DFT results

When orthorhombic GeSi7Sn2 (Imm2, no. 44) is calculated with DFT (PBEsol), the K0 is 77 GPa.
When tetragonal BeP4SiSnZn (I-4, no. 82) is calculated with DFT (PBEsol), the K0 is 84 GPa.
We ran MACE-MPA-0 (machine-learned potential) on AlGeTe2 (R-3m) and found that its K0 is 48 GPa.
When rhombohedral KLaSSe (R3m, no. 160) is calculated with PET-OMat-S (machine-learned potential), the K0 is 34 GPa.
When orthorhombic Cu2NiSe4Si (Fmm2, no. 42) is calculated with SevenNet-0 (machine-learned potential), the K0 is 60 GPa.
When orthorhombic AlIn2Mg3Y6 (Immm, no. 71) is calculated with DFT (PBEsol), the K0 is 57 GPa.
We ran HSE06 hybrid DFT on tetragonal Ca2CuNRh (P4/mmm, no. 123) and found that its K0 is 79 GPa.
We ran DFT (PBEsol) on trigonal Au3FrS2 (P-3m1, no. 164) and found that its K0 is 11 GPa.
We ran HSE06 hybrid DFT on tetragonal Ag3ScSr2 (P4/mmm, no. 123) and found that its K0 is 38 GPa.
When orthorhombic Ge2Mo3Si4 (C222, no. 21) is calculated with SevenNet-l3i5 (machine-learned potential), the K0 is 196 GPa.
When monoclinic AsNSr2Zn (P21/m, no. 11) is calculated with PET-OMat-S (machine-learned potential), the K0 is 51 GPa.
We ran PET-MAD-S 1.6 (machine-learned potential) on monoclinic Al4LuS8Sc (C2/m, no. 12) and found that its K0 is 76 GPa.